Simulation summary

When substitutional palladium in diamond cubic silicon [Fd-3m] (charge state -1, total spin 1/2, approximate point group C1) is calculated with r2SCAN on HSE06 geometries (remark: not the lowest state that a search found; the ground state is unsure), the total spin population on the Pd atoms is 0.21 electrons and the total spin population on the Si atoms is 0.79 electrons.